With transition-state theory on r2SCAN+rVV10, we obtain for W(CO)6 adsorbed on a full inhibitor layer of butanethiol (bound by BuSH → C4H9S* + ½ H2; 6.1 per nm²), less one molecule per cell, on clean W(110) surface (cell footprint 1.48 nm², gas pressure set to 10 Pa) (remark: not checked against measurements; the reference layer relaxed to a lower form; with estimated vibrations) a log₁₀ of the equilibrium fractional surface coverage of the undissociated molecule at 250 °C, reactions excluded of -8.1.
With transition-state theory on r2SCAN+rVV10, we obtain for the reaction O-H* + ZnEt2 → O-ZnEt* + C2H6 (ZnEt2 = diethylzinc) at a full inhibitor layer of aniline (bound by aniline + OH* → C6H6N* + H2O; 4.2 per nm²) on amorphous HfO2 with 6.7 OH/nm² (cell footprint 1.19 nm², gas pressure set to 10 Pa) (remark: not checked against measurements; one patch of a glass that a learned potential made; with estimated vibrations) an Arrhenius activation energy of the reaction from the adsorbed state at 250 °C of 1.20 eV, a log10 of the forward prefactor in s⁻¹ at 250 °C, with the adsorbed state as the initial state of 11.1, a log10 of the rate constant from the adsorbed state in s⁻¹ at 250 °C of -0.5, a log10 of the backward rate constant (s⁻¹) at 250 °C of -5.3 and a base-10 logarithm of the reactive sticking coefficient, 250 °C of -12.6.
With r2SCAN+rVV10, we obtain for the reaction [C4H9S]* + Ru(acac)3 → acac* + [C4H9S]Ru(acac)2 (Ru(acac)3 = tris(acetylacetonato)ruthenium) at a full inhibitor layer of butanethiol (bound by BuSH → C4H9S* + ½ H2; 5.7 per nm²) on bare Ru(0001) (1.57 nm² cell) (remark: not checked against measurements; a surface atom is drawn up, over an unknown barrier; an inhibitor lifts off the surface, over an unknown barrier; includes a rearrangement of the surface; its electronic state is in doubt; the top may be a constrained point on the way into the layer) an ETS relative to the separated reactants of 6.87 eV.
With transition-state theory on optB88-vdW//r2SCAN+rVV10, we obtain for the reaction [C4H10Si]H* + MoCl5 → [C4H10Si]MoCl4* + HCl at a full inhibitor layer of butylsilane (bound by SiH3(nBu) → SiC4H11* + ½ H2; 5.6 per nm²), less one molecule per cell, on bare TiN(100) (1.78 nm² cell, gas at 10 Pa) (remark: not checked against measurements; a lower path may exist; from a constrained structure, not a true saddle; other bonds change too; the true top may be higher; with estimated vibrations) a base-10 logarithm of the reactive sticking coefficient, 400 °C of -22.9.
With ωB97M-V//r2SCAN+rVV10, we obtain for the reaction O-[C10H23Si]* + MoO2Cl2 → O-MoOCl2(O[C10H23Si])* at a full inhibitor layer of (dimethylamino)dimethyl(octyl)silane (bound by SiMe2(nOct)(NMe2) + H* → SiC10H23* + C2H7N; 2.8 per nm²) on amorphous SiO2 with 4.1 OH/nm² (simulation cell cross-section 1.45 nm²) (remark: not checked against measurements; an unconfirmed saddle; one patch of a glass that a learned potential made; the slab has a lower form) an ETS relative to the separated reactants of 1.30 eV and an Ea from the adsorbed state of 2.03 eV.
Calculations on the reaction Ru(tmm)(CO)3 → Ru(tmm)(CO)2* + CO* (Ru(tmm)(CO)3 = tricarbonyl(trimethylenemethane)ruthenium) at a full inhibitor layer of butanethiol (bound by BuSH → C4H9S* + ½ H2; 5.9 per nm²), less one molecule per cell, on clean Cu(100) surface (simulation cell cross-section 1.01 nm²) with r2SCAN+rVV10 (remark: not checked against measurements; a product has no bond to the surface, and might desorb; the reference layer relaxed to a lower form) yield a reaction energy before product desorption, relative to the separated reactants of 1.37 eV.